PbTe (space group P63/mmc) by rVV10 (remark: doubtful: it includes the strain energy of another functional's geometry) => heat of formation -0.3 eV/atom; vs experiment: PbTe (NaCl type (B1), Fm-3m): formation enthalpy -70.2 kJ/mol, or -0.364 eV/atom (298 K)
FrCuO2 (space group Cmcm) by HSE => heat of formation -0.9 eV/atom
SrZnO2 (space group R-3m) by HSE => heat of formation -2.1 eV/atom
Pd₈CdGa₃ (space group P1) by PET-OMat-S (machine-learned potential) => heat of formation -0.5 eV/atom